Calculated properties

r2SCAN+U gives Ti$_5$Mn$_3$O$_{12}$ (P1, No. 1) a mean atomic volume of 10.8 Å3/atom.

r2SCAN+U predicts that Ga$_4$MnKCsO$_9$ (Cmcm, No. 63) has a mean atomic volume of 13.0 Å3/atom.

r2SCAN+rVV10 gives MoCs$_2$Cl$_6$ (I4/mmm, No. 139) a magnetic moment per atom of 0.00 μB per atom.

r2SCAN+D4 predicts that SiI2 (R-3) has a formation energy per atom of -0.33 eV/atom.